First-principles data

formula & space group & method & result \\
\hline
YAsSe & P4/nmm & r2SCAN & EFG Vzz (Y) 2.54 ×10²¹ V/m²; Y quadrupolar asymmetry parameter ηQ 0.00; EFG Vzz (As) -34.1 ×10²¹ V/m²; As quadrupolar asymmetry parameter ηQ 0.00; modulus of the arsenic nuclear quadrupole coupling e²Qq/h 256 MHz; maximum arsenic nuclear quadrupole resonance (NQR) frequency 128 MHz \\
barium palladium uranium sulfide (Ba2PdUS5) & No. 36 & r²SCAN+rVV10 & magnetization M 0.14 μB per atom \\
Fe2Pd5Au2 & C2/m & r2SCAN & average atomic basin volume of iron from Bader analysis 10.9 Å^3; average atomic basin volume of palladium from Bader analysis 15.4 Å^3; average atomic basin volume of gold from Bader analysis 18.3 Å^3 \\
niobium nickel antimonide (NbNi6Sb) & No. 25 & r2SCAN & atomic volume 12.3 Å3/atom \\